DFT results

AlCsP2S5Se2 (C2) was studied in r2SCAN+rVV10 shifted to the HSE06 gap, where its direct absorption edge (α = 1 μm⁻¹) equals 3.06 eV, its calculated absorption onset relative to the band gap equals 0.01 eV, its direct absorption edge (α = 10 μm⁻¹) equals 3.37 eV, its direct absorption coefficient at 589 nm equals 0.00 per μm and its theoretical maximum power conversion efficiency of a 0.5 μm thick solar cell from direct absorption equals 3.7 %. Within r²SCAN, CuSnY (Pnma) is found to have a mean imaginary part of the interband dielectric function from 800 to 2500 nm of 23.